trigonal CrSmTeO6 (P-31c, #163) by r²SCAN+U (remark: 4f moments left out) => magnetic moment 0.00 μB per atom
orthorhombic Zn3K2S4 (Ibam, #72) by GGA-PBE => magnetic moment 0.00 μB per atom
monoclinic ZrPbTl2S4 (C2/c, #15) by GGA-PBE => magnetic moment 0.00 μB per atom
tetragonal Os3Ta2Y (P4mm, #99) by r²SCAN => magnetic moment 0.03 μB per atom
hexagonal WScB4 (P6/mmm, #191) by r²SCAN => magnetic moment 0.00 μB per atom
rhombohedral Mg3Ca3Sb4 (R-3m, #166) by r²SCAN => magnetic moment 0.00 μB per atom
tetragonal ZnCuTlS2 (I-4m2, #119) by r²SCAN => magnetic moment 0.00 μB per atom
rhombohedral CoTlBr3 (R-3c, #167) by r²SCAN+rVV10 => magnetic moment 0.00 μB per atom
dyscrasite (Ag3Sb) (Pmm2, #25) by GGA-PBE => magnetic moment 0.00 μB per atom
hexagonal CoYGeH2 (P6_3/mmc, #194) by r²SCAN+rVV10 (remark: the magnetic order is undecided) => magnetic moment 0.06 μB per atom
orthorhombic CsC8P (Pnma, #62) by r²SCAN+rVV10 => magnetic moment 0.00 μB per atom
tetragonal NpCs2O4 (I4/mmm, #139) by r²SCAN => magnetic moment 0.00 μB per atom
orthorhombic RuGaO4 (Cmmm, #65) by r²SCAN => magnetic moment 0.00 μB per atom
hexagonal Ca3N (P6_3/mcm, #193) by r²SCAN+rVV10 => magnetic moment 0.00 μB per atom
Ni2ScO4 (I41/a) by r²SCAN => magnetic moment 0.00 μB per atom
SiHBr3·H2O (P1) by rev-vdW-DF2 => magnetic moment 0.00 μB per atom
rhombohedral HgPbF6 (R-3, #148) by r²SCAN+rVV10 => magnetic moment 0.00 μB per atom
cubic AlNiZrLi (F-43m, #216) by GGA-PBE => magnetic moment 0.00 μB per atom
rhombohedral PdGd4Te4 (R3m, #160) by r²SCAN => magnetic moment 0.00 μB per atom
orthorhombic SnHgCs2 (Cmme, #67) by r²SCAN => magnetic moment 0.00 μB per atom
hexagonal EuLiF3 (P6_3/m, #176) by r²SCAN => magnetic moment 1.40 μB per atom
rhombohedral InAu3Ca2 (R-3m, #166) by r²SCAN => magnetic moment 0.00 μB per atom
hexagonal Ni3LaB2 (P6/mmm, #191) by r²SCAN (remark: the magnetic order is undecided) => magnetic moment 0.07 μB per atom
NaBPO4F (P21) by r²SCAN => magnetic moment 0.00 μB per atom
monoclinic Pt2SeBr2 (C2/c, #15) by r²SCAN+rVV10 => magnetic moment 0.00 μB per atom
Mg2CrRuO6 (P-31c) by r²SCAN+rVV10 => magnetic moment 0.00 μB per atom
cubic Al3Na3Sb4 (I-43d, #220) by r²SCAN+rVV10 => magnetic moment 0.00 μB per atom
KTlAlF5 (Amm2) by r²SCAN => magnetic moment 0.00 μB per atom
LiCaH3 (Pnma) by r²SCAN => magnetic moment 0.00 μB per atom
VMnB (Cmcm) by r²SCAN => magnetic moment 0.00 μB per atom
triclinic MoLa2Sr2O8 (P-1, #2) by r²SCAN => magnetic moment 0.00 μB per atom
trigonal AlSiCN (P3m1, #156) by HSEsol => magnetic moment 0.00 μB per atom